{"compound": "Li2O", "space_group": "Cmcm", "measured": "Li2O (CaF2 type, Fm-3m): density = 2.013 g/cm³; Li2O (Fm-3m): cohesive energy = 278.83 kcal/mol (single crystal, atomization enthalpy at 298.15 K)", "method": "r2SCAN", "density [g/cc]": 1.96, "formation energy with respect to competing phases [meV per atom]": 56, "atomization energy per atom [eV/atom]": 3.92}
{"compound": "TaWMoN", "space_group": "P4/nmm", "method": "PBE", "density [g/cc]": 14.71, "formation energy with respect to competing phases [meV per atom]": 0, "atomization energy per atom [eV/atom]": 7.60, "electronic DOS g(EF) [per eV per atom]": 0.22}
{"compound": "Mg7Fe4O8(OH)10", "space_group": "P3m1", "method": "r2SCAN+rVV10", "density [g/cc]": 3.36, "formation energy with respect to competing phases [meV per atom]": 47, "atomization energy per atom [eV/atom]": 4.68}
{"compound": "Mg2PdAg", "space_group": "Fm-3m", "method": "PBE", "density [g/cc]": 6.31, "formation energy with respect to competing phases [meV per atom]": 7, "atomization energy per atom [eV/atom]": 2.79, "electronic DOS g(EF) [per eV per atom]": 0.33}